Simulation summary

compound; space group; system; method; E_f [eV]
InAl5As6; P3m1, no. 156; neutral Al vacancy (site 3 of 5), relative to the pure elements, supercell of 48 atoms; PBEsol; 3.8